transition-state theory on r2SCAN+rVV10 run on amorphous Al2O3 surface with an OH density of 7.2 nm⁻², reaction O-H* + AsH3 → O-AsH2* + H2, 1.11 nm² periodic slab, gas held at 10 Pa (remark: this method missed its lab check on sticking probabilities; a lower path may exist; a product has no bond to the surface, and might desorb; includes a surface proton's move; one patch of a glass that a learned potential made; the slab has a lower form) finished: base-10 logarithm of the per-site net rate in s⁻¹ at 150 °C, assuming no competing reactions = -17.7, base-10 logarithm of the per-site net rate in s⁻¹ at 250 °C, assuming no competing reactions = -14.3, base-10 logarithm of the per-site net rate in s⁻¹ at 350 °C, assuming no competing reactions = -11.9, base-10 logarithm of the per-site net rate in s⁻¹ at 450 °C, assuming no competing reactions = -10.2
transition-state theory on r2SCAN+rVV10 run on clean C54-TiSi2(001) surface, reaction RuCpEt(CO)2 → Ru(C5H5)Et(CO)* + CO* (RuCpEt(CO)2 = dicarbonyl(cyclopentadienyl)(ethyl)ruthenium), 1.57 nm² periodic slab, gas held at 10 Pa (remark: this method missed its lab check on sticking probabilities; a higher saddle may lie on the way; includes a rearrangement of the surface; other bonds change too; the adsorbed molecule has a nearly broken bond; the product can fall back, so it assumes a further step that takes 1 s; the slab has a lower form) finished: base-10 logarithm of the per-site net rate in s⁻¹ at 150 °C, assuming no competing reactions = 0.0, base-10 logarithm of the per-site net rate in s⁻¹ at 250 °C, assuming no competing reactions = 0.0, base-10 logarithm of the per-site net rate in s⁻¹ at 350 °C, assuming no competing reactions = -0.1, base-10 logarithm of the per-site net rate in s⁻¹ at 450 °C, assuming no competing reactions = -0.1
transition-state theory on ωB97M-V//r2SCAN+rVV10 run on amorphous Ta2O5 surface with an OH density of 4.7 nm⁻², reaction Ru(tmm)(CO)3 → Ru(tmm)(CO)2* + CO (Ru(tmm)(CO)3 = tricarbonyl(trimethylenemethane)ruthenium) at a full inhibitor layer of trimethoxy(propyl)silane (bound by Si(nPr)(OMe)3 + H* → SiC5H13O2* + CH4O; 1.6 per nm²), 1.27 nm² periodic slab, gas held at 10 Pa (remark: not checked against measurements; an unconfirmed saddle; one patch of a glass that a learned potential made; the slab has a lower form; with estimated vibrations) finished: base-10 logarithm of the per-site net rate in s⁻¹ at 150 °C, assuming no competing reactions = -12.4, base-10 logarithm of the per-site net rate in s⁻¹ at 250 °C, assuming no competing reactions = -10.2, base-10 logarithm of the per-site net rate in s⁻¹ at 350 °C, assuming no competing reactions = -8.7
transition-state theory on r2SCAN+rVV10 run on amorphous SiO2 surface with an OH density of 4.1 nm⁻², reaction O-H* + MoO2Cl2 → O-MoO2Cl* + HCl at a full inhibitor layer of acetic acid (bound by AcOH + OH* → C2H3O2* + H2O; 3.4 per nm²), 1.45 nm² periodic slab, gas held at 10 Pa (remark: not checked against measurements; one patch of a glass that a learned potential made; the slab has a lower form; with estimated vibrations) finished: base-10 logarithm of the per-site net rate in s⁻¹ at 250 °C, assuming no competing reactions = -5.9, base-10 logarithm of the per-site net rate in s⁻¹ at 400 °C, assuming no competing reactions = -4.8, base-10 logarithm of the per-site net rate in s⁻¹ at 550 °C, assuming no competing reactions = -4.0
transition-state theory on r2SCAN+rVV10 run on amorphous TiO2 surface with an OH density of 4.1 nm⁻², reaction O-[C5H13O2Si]* + Hf(NMe2)4 → O-Hf(NMe2)3* + [C5H13O2Si]NMe2* (Hf(NMe2)4 = tetrakis(dimethylamido)hafnium) at a full inhibitor layer of trimethoxy(propyl)silane (bound by Si(nPr)(OMe)3 + H* → SiC5H13O2* + CH4O; 2.0 per nm²), less one molecule per cell,, 1.46 nm² periodic slab, gas held at 10 Pa (remark: not checked against measurements; an unconfirmed saddle; one patch of a glass that a learned potential made; other bonds change too; the product can fall back, so it assumes a further step that takes 1 s; with estimated vibrations) finished: base-10 logarithm of the per-site net rate in s⁻¹ at 150 °C, assuming no competing reactions = -12.4, base-10 logarithm of the per-site net rate in s⁻¹ at 250 °C, assuming no competing reactions = -13.5, base-10 logarithm of the per-site net rate in s⁻¹ at 350 °C, assuming no competing reactions = -14.4
transition-state theory on rev-vdW-DF2//r2SCAN+rVV10 run on clean TiN (100) facet, reaction [CH3O]* + Ru(PhEt)(Et-chd) → [CH3O]Ru(PhEt)* + Et-chd (Ru(PhEt)(Et-chd) = (1-ethyl-1,4-cyclohexadiene)(ethylbenzene)ruthenium) at a full inhibitor layer of trimethoxy(propyl)silane (bound by Si(nPr)(OMe)3 → SiC5H13O2* + CH3O*; 1.7 per nm²), less one molecule per cell,, 1.78 nm² periodic slab, gas held at 10 Pa (remark: not checked against measurements; a spectator ligand has slipped on or left its metal; from a constrained structure, not a true saddle; the separated products may be too high; with estimated vibrations) finished: base-10 logarithm of the per-site net rate in s⁻¹ at 150 °C, assuming no competing reactions = -26.9, base-10 logarithm of the per-site net rate in s⁻¹ at 250 °C, assuming no competing reactions = -21.8, base-10 logarithm of the per-site net rate in s⁻¹ at 350 °C, assuming no competing reactions = -18.3
transition-state theory on optB88-vdW//r2SCAN+rVV10 run on NH2/NH-terminated amorphous Si3N4 (4.3 NH2/nm², 4.3 NH/nm²), reaction N-H* + HfCp(NMe2)3 → N-Hf(C5H5)(NMe2)2* + HNMe2 (HfCp(NMe2)3 = (cyclopentadienyl)tris(dimethylamido)hafnium) at a full inhibitor layer of benzotriazole (bound by benzotriazole + NH2* → C6H4N3* + NH3; 3.4 per nm²), 1.16 nm² periodic slab, gas held at 10 Pa (remark: not checked against measurements; from a constrained structure, not a true saddle; its edge-sharing tetrahedra may be unusually reactive; one patch of a glass that a learned potential made; the final products' energy is unknown; the slab has a lower form; with estimated vibrations) finished: base-10 logarithm of the per-site net rate in s⁻¹ at 150 °C, assuming no competing reactions = -59.5, base-10 logarithm of the per-site net rate in s⁻¹ at 250 °C, assuming no competing reactions = -48.9, base-10 logarithm of the per-site net rate in s⁻¹ at 350 °C, assuming no competing reactions = -41.7
transition-state theory on r2SCAN+rVV10 run on bare W(110), reaction [C2H5O]* + Mo(NtBu)2(NMe2)2 → NMe2* + [C2H5O]Mo(NtBu)2(NMe2) (Mo(NtBu)2(NMe2)2 = bis(tert-butylimido)bis(dimethylamido)molybdenum) at a full inhibitor layer of ethanol (bound by EtOH → C2H5O* + ½ H2; 6.7 per nm²), 1.48 nm² cell, gas at 10 Pa (remark: not checked against measurements; a higher saddle may lie on the way; an inhibitor lifts off the surface, over an unknown barrier; from a constrained structure, not a true saddle; the separated products may be too high; with estimated vibrations) finished: base-10 logarithm of the per-site net rate in s⁻¹ at 150 °C, assuming no competing reactions = -29.5, base-10 logarithm of the per-site net rate in s⁻¹ at 250 °C, assuming no competing reactions = -25.1, base-10 logarithm of the per-site net rate in s⁻¹ at 350 °C, assuming no competing reactions = -22.1
transition-state theory on optB88-vdW//r2SCAN+rVV10 run on clean Cu(111), reaction Ru(tmm)(CO)3 → Ru(CO)3* + tmm* (Ru(tmm)(CO)3 = tricarbonyl(trimethylenemethane)ruthenium) at a full inhibitor layer of 2,2,6,6-tetramethyl-3,5-heptanedione (enol) (bound by Hthd → C11H19O2* + ½ H2; 1.3 per nm²), 1.48 nm² periodic slab, gas held at 10 Pa (remark: not checked against measurements; from a constrained structure, not a true saddle; the inhibitors move aside, over an unknown barrier; the top may be a constrained point on the way into the layer; with estimated vibrations) finished: base-10 logarithm of the per-site net rate in s⁻¹ at 150 °C, assuming no competing reactions = -9.2, base-10 logarithm of the per-site net rate in s⁻¹ at 250 °C, assuming no competing reactions = -7.5, base-10 logarithm of the per-site net rate in s⁻¹ at 350 °C, assuming no competing reactions = -6.8
transition-state theory on r2SCAN+rVV10 run on Cu2O(100) with bridging OH at an areal density of 5.6/nm², standing in for copper's native oxide, reaction O-H* + MoF6 → O-MoF5* + HF, 1.43 nm² periodic slab, gas held at 10 Pa (remark: this method missed its lab check on sticking probabilities; a spin crossing wasn't calculated; a structure isn't fully relaxed; an electron probably moves on adsorption; the adsorbed molecule is an ion) finished: base-10 logarithm of the per-site net rate in s⁻¹ at 150 °C, assuming no competing reactions = 3.0, base-10 logarithm of the per-site net rate in s⁻¹ at 250 °C, assuming no competing reactions = 4.1, base-10 logarithm of the per-site net rate in s⁻¹ at 350 °C, assuming no competing reactions = 4.2, base-10 logarithm of the per-site net rate in s⁻¹ at 450 °C, assuming no competing reactions = 4.1
transition-state theory on r2SCAN+rVV10 run on clean Mo(110), reaction [C6H5N]H* + GaCl3 → [C6H5N]GaCl2* + HCl at a full inhibitor layer of aniline (bound by aniline → C6H6N* + ½ H2; 2.6 per nm²), 1.54 nm² periodic slab, gas held at 10 Pa (remark: not checked against measurements; from a constrained structure, not a true saddle; the true top may be higher; with estimated vibrations) finished: base-10 logarithm of the per-site net rate in s⁻¹ at 150 °C, assuming no competing reactions = -11.3, base-10 logarithm of the per-site net rate in s⁻¹ at 250 °C, assuming no competing reactions = -6.7, base-10 logarithm of the per-site net rate in s⁻¹ at 350 °C, assuming no competing reactions = -4.8
transition-state theory on optB88-vdW//r2SCAN+rVV10 run on amorphous HfO2 surface with an OH density of 6.7 nm⁻², reaction O-H* + MoCl5 → O-MoCl4* + HCl at a full inhibitor layer of ethanol (bound by EtOH + OH* → C2H5O* + H2O; 5.9 per nm²), 1.19 nm² periodic slab, gas held at 10 Pa (remark: not checked against measurements; from a constrained structure, not a true saddle; one patch of a glass that a learned potential made; with estimated vibrations) finished: base-10 logarithm of the per-site net rate in s⁻¹ at 250 °C, assuming no competing reactions = -4.4, base-10 logarithm of the per-site net rate in s⁻¹ at 400 °C, assuming no competing reactions = -3.9, base-10 logarithm of the per-site net rate in s⁻¹ at 550 °C, assuming no competing reactions = -3.5